{"formula": "ScFe4Al", "sg": "F-43m", "case": "(111) surface, ending in Sc over 3 Fe", "xc": "r2SCAN", "work function [eV]": 2.47}
{"formula": "La2Rh3Ir", "sg": "R-3m", "case": "(10-11) face, terminated by La over Rh2Ir", "xc": "r2SCAN", "work function [eV]": 1.93}